gaseous ScH, name: scandium monohydride; CCSD(T)//ωB97X-D3(BJ) (remark: not checked against measurements; a ground state's spin is unsure; not a one-electron transition, so may not be a spectrum's first strong band); VIE 6.45 eV